Calculated properties

hybrid DFT (HSE06) run on wurtzite BeO (space group P63mc), interstitial K, in the lowest form on its migration path (remark: not checked against measurements) finished: minimum principal component of the elastic dipole tensor, charge state +1, Fermi level at the valence band maximum (positive for expansion) = 31.8 eV, middle of the three eigenvalues of the elastic dipole P, charge state q = +1, Fermi level pinned at the VBM, P > 0 for expansion = 35.2 eV, P_1 in the +1 charge state for E_F = E_v (elastic dipole principal values ordered P_1 ≥ P_2 ≥ P_3, positive for dilatation of the crystal) = 42.2 eV
DFT (r2SCAN) run on O-doped 4H-SiC (P6₃mc, 1.3×10²¹ cm⁻³, 2.78% of C sites substituted), periodic array of neutral dopants, site beside 4 Si (quasi-cubic), at the undoped r2SCAN lattice, lowest competing form, site symmetry m (remark: not checked against measurements) finished: energy relative to the preferred form with site symmetry m = 0.06 eV, mean nearest-neighbour distance of oxygen = 2.034 Å, shortest distance from O to an atom in its first coordination shell = 1.681 Å, maximum nearest-neighbour distance of O = 2.430 Å, off-site displacement of the oxygen atom = 0.71 Å
DFT (r2SCAN) run on CW (space group #187), La diffusion via vacancies, on W's site, paired with a vacancy of W (remark: not checked against measurements; may not be converged with the cell's size) finished: solute–vacancy binding energy (positive = attractive) = 2.64 eV
hybrid DFT (HSE06) run on m-O2Zr, Se dopant on an O site (SeO), charge +3, spin 1/2, on the O site with 3 Zr at a mean 2.09 Å, about C1 symmetry, nucleus: O with 4 Zr at 2.11 to 2.33 Å, 3.07 Å from the atom with the most spin (remark: this charge is never the stable one) finished: p-orbital spin population in the atom's PAW sphere = 0.010 electrons
r2SCAN molecular dynamics run on rearranged form of amorphous InGaZnO4 with OH, then modified (added HCl: 5.2 per nm²), recoil ejection of H2O from the surface, kick along the outward normal to the group H2O as a whole, which has no covalent bonds to the surface and whose O lies 1.08 Å below the highest atom, 1.16 nm² cell at 0 K (remark: not checked against measurements; a learned potential made the glass) finished: residual outward E_trans of escaped H2O (est., E_recoil = 1.184 eV) = 0.08 eV, residual outward E_trans of escaped H2O (est., E_recoil = 1.973 eV) = 0.91 eV
harmonic transition-state theory on optB88-vdW//rev-vdW-DF2 run on elementary step Al(CH3)2Cl2* + NiCl* → Al(CH3)Cl2* + Ni(CH3)Cl* on Al-terminated NiAl(100) (remark: the same calculation in rev-vdW-DF2 missed its lab check on barriers; the saddle is only one stage's, and another may be higher; DFT didn't follow the whole path) finished: log10 of the forward rate constant in s⁻¹ at 200 °C, per site at unit coverages = 8.1, log10 of the forward rate constant in s⁻¹ at 300 °C, per site at unit coverages = 8.8, log10 of the forward rate constant in s⁻¹ at 400 °C, per site at unit coverages = 9.3, log₁₀(k_−1/s⁻¹), reverse step, per site with θ = 1 for each reacting adsorbate, T = 300 °C = 3.0
HISS run on O vacancy near the interface of HfO2/SiO2 on Si(001) (model 2), 3.1 Å into the amorphous HfO2 from interface 3, the second interface of SiO2 with HfO2, at a site bonded to 3 Hf, Fermi level at the VBM of Si, against O2 molecules (remark: one site in one model; not converged with the cell's size; not checked against measurements) finished: E_f (q = +1) = 5.02 eV
PBEsol on HSE06 geometries run on wurtzite OZn, N-Li pair (N_{O}–Li_{i}), charge +1, spin 1/2, about Cs symmetry, nucleus: Zn with 3 O at 1.93 to 1.94 Å and 1 N at 2.18 Å, 2.18 Å from the atom with the most spin (remark: the isotropic part lacks core polarization) finished: ⁶⁷Zn isotropic hyperfine interaction A_iso = -12.8 MHz, Zn-67 anisotropic HFCC A_dip (A∥ = A_iso + 2A_dip) = 8.05 MHz
DD-r2SCAN + one-dimensional multiphonon theory with HSE06 coupling run on cubic O3Y2, Ti dopant on an Y site (TiY), on the Y site with 6 O neighbours at a mean 2.28 Å, net spin 0 μB at charge +1 and 1 μB at charge 0 (remark: from an extrapolated curve; other routes probably dominate; such values missed their lab check badly, and real capture can be far faster) finished: σ_n(T = 300 K) for direct multiphonon capture of an electron at a defect of charge +1 = 1.3e-17 cm²
r2SCAN ΔSCF on r2SCAN+rVV10 geometries run on amorphous SiO2 with 4.1 OH groups/nm², Ge atom (in Cl2Ge; bonded to 2 Cl, and to 2 O of the surface) of the adsorbed product of the step O-H* + O-GeCl3* → (O)2GeCl2* + HCl (earlier: GeCl4 binds at O-H and loses Cl as HCl), coverage 0.69 per nm² (remark: its lab check passed, but had no case like this; one small patch, and a learned potential made the glass; the surface is metastable, as it has a lower form; a 3p hole stands in for the 3d one; the product may have lower forms) finished: Ge 3d5/2 binding energy (referenced to the vacuum level of the adsorbate-free surface, calibrated to one measured line) = 38.57 eV
PW6B95-D3(BJ)//ωB97X-D3(BJ) run on gas-phase conversion of RuClF4 to RuCl2F3 via protonolysis by HCl with release of HF (remark: the same calculation in ωB97M-V missed its lab check on transition metals' reaction enthalpies) finished: enthalpy of reaction at 298 K = -35.1 kJ mol⁻¹
PBE0-D3(BJ)/SMD//B3LYP-D4 run on Si–N bond cleavage in the silicon nitride cluster model Si(NHSiH3)2(NH2)-NHSiH3 by two HF molecules in aqueous solution, 3 further explicit waters, etchant at 1 mol/L, its parts already together, associative path (remark: this method missed its lab check) finished: free energy of the pre-reaction complex with respect to the isolated reactants at 25 °C = -20.2 kJ mol⁻¹, Gibbs energy of activation for TS1 measured from the separated reactants (Si-F formation and H transfer, 25 °C) = 22.6 kJ mol⁻¹, ΔG for forming the first intermediate, an adduct, from the separate reactants at 25 °C = -38.4 kJ mol⁻¹, TS2 free energy vs. free reactants (2 H transfers, 25 °C) = -27.8 kJ mol⁻¹, Gibbs free energy of the second intermediate (adduct) relative to the separated reactants at 25 °C = -40.6 kJ mol⁻¹, Gibbs free energy of TS3 (Si-N bond cleavage) relative to the separated reactants at 25 °C = -6.6 kJ mol⁻¹
PBE0-D3(BJ) on r2SCAN+rVV10 geometries run on Zn2SiO4 in the amorphous state, reaction Zn-O + HF → Zn-F + H-O of one molecule with one Zn-O bond, mean over 2 typical bonds (remark: barely checked against measurements; a learned potential made the glass; probably about 0.2 eV too low, to judge by coupled cluster on molecules; the search is unsure in glasses with a metal; many such bonds gave no path; the molecule may have easier ways to react; at some sites the attacked bond doesn't fully break; at some sites a higher saddle may lie on the way) finished: transition-state energy relative to the gas-phase molecule and pristine glass = 0.95 eV
DFT (r2SCAN) run on RuTi (space group #221), Ta diffusion via vacancies, starting from Ta on Ru's site and a vacancy of Ru, whose lowest pair has Ta moved to Ti's site, rich limits set by the pure elements or spontaneous vacancies, ignoring other compounds (remark: this method missed its lab check; an upper bound; diffusion in real samples may be far faster) finished: activation energy of diffusion with equilibrium vacancies, Ru-rich = 7.05 eV, activation energy of diffusion with equilibrium vacancies, Ti-rich = 5.36 eV
r2SCAN+rVV10 + harmonic transition-state theory on rescaled r2SCAN geometries and vibrations run on Ti2AlN (space group P63/mmc), C migration by the interstitial mechanism, at rest C takes a site of N and pushes that atom out, in the slowest direction, along [001] (remark: not checked against measurements; the lowest interstitial has a host atom off its site, which may take a high barrier to reach; in the undisturbed crystal it would dissolve less, bind to vacancies more strongly and perhaps move faster; reaching this path from the most stable site may cost more) finished: log10 diffusivity (m²/s, T = 100 °C) = -69.5, log10 diffusivity (m²/s, T = 400 °C) = -41.1, log10 diffusivity (m²/s, T = 800 °C) = -28.0, diffusion activation energy Q (from the slope of the Arrhenius plot at 400 °C) = 4.72 eV, log₁₀[D₀/(m² s⁻¹)] at 400 °C = -5.8
PBEsol + Landauer transport run on Mg-decorated (10-13)[1-210] symmetric tilt grain boundary in hcp Ru, substituting for Ru, 2.25 solute atoms per nm² (remark: the same calculation in r2SCAN missed its lab check on pure metals' clean boundaries; may not be converged) finished: added area-specific resistance vs. the undoped boundary = 0.189 fΩ m², ASR (area-specific resistance) = 0.509 fΩ m², average reflection probability R = 47.1 %, Landauer conductance per unit cross-sectional area = 0.9245 ×10¹⁵ S/m²
r2SCAN ΔSCF on r2SCAN+rVV10 geometries run on bare MgO(100), W atom (in F5W; bonded to 5 F, and to 2 O of the surface) of the adsorbed product of the step WF6 → WF5* + F*, coverage 0.71 per nm² (remark: not checked against measurements; the product may have lower forms; less sure for a transition metal in a compound) finished: initial-state contribution to the tungsten 4f7/2 chemical shift from tungsten with 6 bonded fluorine neighbours in WF6 vapour = -3.37 eV
RPBE//rev-vdW-DF2 run on HI* on Mo3Si(110) (Si-terminated) with 6.7 I per nm² pre-adsorbed, 1.35 nm² cell (remark: the same calculation in rev-vdW-DF2 missed its lab check on clean surfaces; an adsorbed state may be short-lived; it binds differently on the clean surface) finished: ΔE_ads relative to the clean surface (positive = weaker adsorption) = 0.08 eV
CCSD(T)//ωB97X-D3(BJ) run on the gas-phase dissociative ionization e⁻ + La(NHMe)3 → La(NHMe)2 + NHMe⁺ (rearranged) + 2 e⁻ (remark: not checked against measurements) finished: thermodynamic threshold energy at 0 K = 9.61 eV
ωB97X-D3(BJ) run on the gas-phase ligand exchange Cu(acac)2 + Al(C2H5)3 → Cu(C2H5)(acac) + Al(C2H5)2(acac), acac: acetylacetonate finished: r_Cu–C (new bond in product 1) = 1.92 Å, MBO of the newly formed Cu–C bond in product 1 = 0.99, q_Hirshfeld(Cu) in product 1 = 0.56 e, Al-O distance (new bond, second product) = 1.85 Å, Mayer bond order (MBO) of the newly formed Al–O bond in the second product = 1.35, Al Hirshfeld charge (product 2) = 0.49 e
harmonic transition-state theory on r2SCAN+rVV10//rev-vdW-DF2 run on the reaction Rh(C2H4)2(acac)* → Rh(CH3C(O)CHC(CH2)O)(C2H4)2* + H* on Rh(111) precovered with 5.7 NH per nm², 1.57 nm² cell, acac: acetylacetonate (remark: the same calculation in rev-vdW-DF2 missed its lab check on clean surfaces' barriers; the barrier may be far too high, as the path may not begin at the reactant's lowest pose; any barrier to entering the layer is left out; the slab's lower magnetic state isn't used; may be too fast, as any rise to the separated fragments isn't counted) finished: log10 of the reactive uptake coefficient at 300 °C, excluding site blocking by the layer = -0.4
r2SCAN on HSE06 geometries run on rutile O2Sn (space group #136), N-N pair (NO–NO), charge +1, spin 1/2, about C1 symmetry, nucleus: O with 3 Sn at 2.04 to 2.10 Å, 2.68 Å from the atom with the most spin (remark: this charge is never the stable one; in a test radical the isotropic part was over 25% off the all-electron value) finished: ¹⁷O A_iso = 0.94 MHz, A_dip(¹⁷O) (A∥ = A_iso + 2A_dip) = -7.74 MHz
PBE0-D3(BJ)/SMD//B3LYP-D4 with 12 explicit outer waters run on dissociation of [TaOF2(OH)2(H2O)]⁻ into [TaOF2(OH)3]²⁻ and H⁺ in water (remark: the same calculation in ωB97M-V/SMD missed its lab check; the method's mean absolute error on like measurements is 2.2 log units) finished: acid ionization constant (pK_a) at 25 °C = 8.1
DFT (LDA) run on an α-In2Se3-type monolayer of In2Se2Te (Se-In-Se-In-Te from the bottom), the polar form is the one with its fourfold metal below, in a form with the polarity reversed, on its own relaxed lattice (remark: not checked against measurements; rough, as the gap is nearly or fully closed; the gap closes away from the polar form, so it's sensitive to the k-mesh) finished: ΔE relative to the polar phase = 3.02 meV per 5-atom cell
DFT-PBEsol run on 2-atom In cluster on CH3-covered Si(111) with full coverage of one CH3 on each top-layer Si atom, lowest form found, unreacted with the surface (remark: the same calculation in r2SCAN+rVV10 missed its lab check) finished: energy gain per atom on clustering of isolated adatoms (positive if clustering is favourable) = 0.67 eV, energy to remove one atom from the cluster as an isolated adatom = 1.33 eV, cohesive energy per atom of the adsorbed cluster, including its bonding to the surface, vs. free atoms (positive = bound) = 0.89 eV
DD-r2SCAN run on tetragonal O3SrTi, Ag dopant on a Ti site (AgTi), net spin 1 μB at charge -2 and 0 μB at charge -3 (remark: depends on the cell's size; may include a distortion of the host itself) finished: generalized coordinate change ΔQ, charge states -2/-3 = 4.06 amu^½ Å, ΔR_max between charge states -2 and -3 = 0.30 Å
optB88-vdW//rev-vdW-DF2 run on the reaction SiH2Cl2* → SiHCl2* + H* on Si-terminated MnP-type RhSi(011) (axes b < a < c) precovered with 8.8 Cl per nm², 1.58 nm² cell (remark: not checked against measurements; the layer rearranges into a higher form than its reference, and a lower one may exist; an adsorbed state may be short-lived) finished: reaction energy for separately adsorbed reactants and products = -0.07 eV
r2SCAN+rVV10 run on amorphous Si2N2O with 1.7 NH2, 3.4 OH and 3.4 NH per nm², etch step (*N)(*O)2SiF + HF(g) + H2O(g) → (*O)2SiF2 + *NH + H2O(g) (HF breaking the Si-N back bond, with H2O as the proton's relay), at the Si that starts bonded to F at 1.59, O at 1.62, O at 1.62 and N at 1.70 Å, whose 1.70 Å bond breaks, 1.18 nm² cell (remark: one patch of a glass that a learned potential made; one site of one small amorphous model; the surface is metastable, as it has a lower form) finished: energy of the highest occupied state of the initial slab, referenced to vacuum = -6.01 eV, E_LUMO − E_vac of the slab before reaction = -1.52 eV
ωB97M-V/C-PCM//B3LYP-D4 run on the aqueous cleavage of the Si-Si bond of Si(SiH3)F2-SiH3 (a cluster model of silicon) by water, 6 further explicit waters, in pure water, associative path (remark: this method missed its lab check) finished: free energy of the pre-reaction complex with respect to the isolated reactants at 25 °C = 21.8 kJ mol⁻¹, Gibbs energy of activation for TS1 measured from the separated reactants (Si-O formation and H transfer, 25 °C) = 47.7 kJ mol⁻¹, ΔG for forming the first intermediate, an adduct, from the separate reactants at 25 °C = 28.5 kJ mol⁻¹, relative Gibbs energy of TS2 (Si-Si cleavage, 25 °C, separated reactants = 0) = 78.9 kJ mol⁻¹, relative free energy of the bond-cleaved second intermediate bearing a new group on its center (25 °C, sum of isolated reactants set to zero) = 73.2 kJ mol⁻¹, G_rel of the product complex (25 °C, reference: infinitely separated reactants) = -93.9 kJ mol⁻¹
optB88-vdW//rev-vdW-DF2 run on reaction Co(acac)3* → Co(CH3C(O)CHC(CH2)O)(acac)2* + H* on Si-terminated CoSi2(111) precovered with 5.4 Cl per nm², 1.49 nm² cell, acac: acetylacetonate (remark: the same calculation in rev-vdW-DF2 missed its lab check on clean surfaces' barriers) finished: energy barrier for the surface reaction from the adsorbed initial state = 1.01 eV, coverage-induced shift of the transition-state energy from its clean-surface value, both relative to the gas phase = -0.39 eV
HSE06 on r2SCAN geometries run on a-GaZnO (Ga:Zn = 1:5), O atom (bonded to 1 Ga and 3 Zn; to 1 Ga and 2 Zn without the defect; 3.87 Å from the defect) at an O vacancy (charge 0; the missing O was bonded to 1 Ga and 3 Zn; nearest metals Ga at 1.6 Å, Zn at 1.7 Å, Zn at 2.6 Å, Zn at 2.8 Å and Ga at 3.2 Å) (remark: such values missed their lab check; a learned potential made the glass) finished: nuclear quadrupole coupling constant C_Q of ¹⁷O = 4.61 MHz
r2SCAN+rVV10 run on self-supporting (011)-cut sheet of orthorhombic HfO2 (polar space group Pmn2_1, No. 31) made up of 5 layers of cations, indexed on a 3.4 × 5.1 × 3.8 Å cell, at -3% biaxial strain, bare, faces named by its polarization as cut (remark: not checked against measurements; the film left that phase as it relaxed, and what it became depends on the search) finished: surface excess energy per unit area, averaged over both sides and referenced to the equally strained crystal = 1.098 J/m^2, excess energy over the strain-free bulk monoclinic polymorph (P21/c) = 472.8 meV per cation, vacuum level on the side the polarization points toward minus that on the opposite side = 0.00 eV